Simulation summary

- amorphous InGaZnO4, In atom (with a share of the trapped electrons; neighbours O at 2.14, 2.25, 2.26, 2.29 and 2.46 Å; nearest metal Zn at 2.69 Å; 1.94 Å from the defect) at an O vacancy (charge 0; the missing O was bonded to 1 In and 3 Zn; nearest metals Zn at 1.6 Å, Zn at 1.8 Å, In at 1.9 Å, Zn at 2.5 Å and Ga at 3.3 Å): r²SCAN (remark: not checked against measurements; a learned potential made the glass; with the core hole its sign may differ) initial-state In 1s core-level shift (CLS) from the mean In binding energy in the defect-free film 0.17 eV, ΔEB(In 1s, initial state) with respect to the same site in the defect-free cell 0.28 eV